Calculated properties

crystal, system, functional, remark, result
C interstitial near the Al2O3/4H-SiC(0001) interface, "0.5 Å inside the a-Al2O3 layer from interface 2, the (000-1) C face of 4H-SiC, (1 C, 3 Si) bonding in the +2 charge state, (2 Al, 1 C, 1 Si) in the -4 charge state", HSE06, one site in one model; involves a charge that breaks a bond of the interface's own; this method missed its lab check, isotropic C-13 hyperfine coupling of the atom with the most spin (charge state -1) 104.1 MHz
near-interface C_O plus H in an a-SiO2/a-InGaZnO4 stack, "a-InGaZnO4 side of interface 2, d = 2.5 Å", HSE06, one site in one model; this method missed its lab check, isotropic C-13 hyperfine coupling of the atom with the most spin (charge state +4) 29.0 MHz
"Si-site vacancy close to the SiO2/4H-SiC interface, model 3 with SiO2 on both polar faces", "site bonded to 3 C + 1 O, 0.6 Å into 4H-SiC from interface 1 on its Si face (0001) against SiO2", HSE06, one site in one model; this method missed its lab check, isotropic C-13 hyperfine coupling of the atom with the most spin (charge state -2) 70.0 MHz